First-principles data

formula  system  functional  remark  result
a-SiO2 (4.1 OH/nm²)  reaction Ru(tmm)(CO)3 → Ru(tmm)(CO)2* + CO (Ru(tmm)(CO)3 = tricarbonyl(trimethylenemethane)ruthenium), lateral cell area: 1.45 nm²  r²SCAN+rVV10  not checked against measurements; one patch of a glass that a learned potential made; the slab has a lower form  reaction energy (from the separated reactants to the adsorbed products) 0.85 eV; reaction energy (from the separated reactants to the separated products) 0.93 eV; desorption energy of the gaseous product 0.08 eV
bare ruthenium(10-10)  reaction aniline → C6H6N* + H* (by C-H scission), lateral cell area: 0.92 nm²  rev-vdW-DF2//r²SCAN+rVV10  not checked against measurements; its electronic state is in doubt; r2SCAN+rVV10's magnetism here may be an artefact  reaction energy (from the separated reactants to the adsorbed products) -3.28 eV
surface reaction CH2CN(CH2)CH2_ads → CH2CNCH2_ads + CH2_ads on NiSi2(111), Si termination  -  RPBE//rev-vdW-DF2  not checked against measurements  reaction energy (each species adsorbed separately) 0.64 eV
loss of one H atom from adsorbed CNH to the surface, forming CN* and H*, on Al-terminated Al3Ti(110)  -  RPBE//rev-vdW-DF2  not checked against measurements  reaction energy (each species adsorbed separately) 0.11 eV
reaction Al(CH3CH(CH2)CH3)Cl* → AlCl* + CH3CH(CH2)CH3* on Al-terminated θ-CuAl2(001)  -  rev-vdW-DF2  this method puts whole depositions too far uphill  reaction energy (each species adsorbed separately) 0.35 eV
CH2CHCHCH2* → CH2CHCCH2* + H* on Rh(211)  -  r²SCAN+rVV10//rev-vdW-DF2  not checked against measurements; the slab's lower magnetic state isn't used  reaction energy (each species adsorbed separately) 0.45 eV
amorphous HfO2 with 6.7 OH per nm²  reaction SiMe2(nBu)(NMe2) → SiMe2(nBu)* + NMe2* (SiMe2(nBu)(NMe2) = butyl(dimethylamino)dimethylsilane), 1.19 nm² cell  optB88-vdW//r²SCAN+rVV10  not checked against measurements; one patch of a glass that a learned potential made  reaction energy (from the separated reactants to the adsorbed products) 0.12 eV
surface reaction Mo(C2H5)F4* + H* ⟶ MoF4* + C2H6* on the Mo(110) slab  -  rev-vdW-DF2  this method puts whole depositions too far uphill  reaction energy (each species adsorbed separately) 0.01 eV
CH3NCH2* → CH3NCH* + H* on Co/Si-terminated CoSi(100)  -  optB88-vdW//rev-vdW-DF2  not checked against measurements  reaction energy (each species adsorbed separately) 0.32 eV
Zn(C2H5)Cl* → Zn(C2H5)* + Cl* on Ir(111)  -  r²SCAN+rVV10//rev-vdW-DF2  this method puts whole depositions too far uphill; a bond is so stretched that an adsorbate may be little more than its pieces  reaction energy (each species adsorbed separately) -0.27 eV
reaction Al(N(CH3)2)3* + Ni(tmeda)Cl2* → Al(N(CH3)2)3Cl* + Ni(tmeda)Cl* on Al/Ni-terminated NiAl(110)  tmeda: tetramethylethylenediamine  RPBE//rev-vdW-DF2  this method puts whole depositions too far uphill  reaction energy (each species adsorbed separately) -0.24 eV
RuAl(110) with 4.0 F per square nanometre adsorbed on its terrace  etch step *AlF2 + *F → AlF3(g) (the Al is an adatom, and takes F from the terrace), lateral cell area of 1.00 nm²  r²SCAN+rVV10  not checked against measurements; r2SCAN+rVV10's magnetism here may be an artefact  reaction energy (to the separated products) 1.70 eV; reaction energy (to the adsorbed products, before desorption) -0.09 eV; desorption energy of the gaseous product 1.79 eV